H2 adsorbed on Ru(0001) precovered with 7.9 O per nm², 1.02 nm² cell by RPBE//rev-vdW-DF2 (remark: the same calculation in rev-vdW-DF2 missed its lab check on clean surfaces; it may split as it lands) -> change in adsorption energy relative to the clean surface (positive = weaker binding) 0.16 eV
CH2CH2I adsorbed on Mo(110) precovered with 2.7 CH2CHCH2 per nm², 1.12 nm² cell by r2SCAN+rVV10//rev-vdW-DF2 (remark: the same calculation in rev-vdW-DF2 missed its lab check on clean surfaces; an adsorbed state may be short-lived) -> change in adsorption energy relative to the clean surface (positive = weaker binding) 0.05 eV